Calculated properties

r²SCAN+rVV10 gives a freestanding (001)-oriented monoclinic ZrO$_2$ (P21/c) thin film with a thickness of 2 cation layers (bare slab, in-plane cell relaxed, areas from the unrelaxed cell) (remark: not checked against measurements; the film left that phase as it relaxed, and what it became depends on the search; the k-mesh can miss a band edge) an ionisation energy (mean of both faces) of 8.58 eV, an EA (average of both surfaces) of 3.50 eV and a calculated E$_{gap}$ (counting any surface states) of 5.08 eV.